[DD-PBE0 on HSE06 geometries] monoclinic HfO2, Sc replacing Hf complexed with F replacing O, charge -1, spin 1/2, on the O site with 3 Hf at a mean 2.08 Å, about C1 symmetry, nucleus: Hf with 7 O at 2.07 to 2.24 Å, 3.22 Å from the atom with the most spin: spin density integrated over the atom's Voronoi cell = 0.158 electrons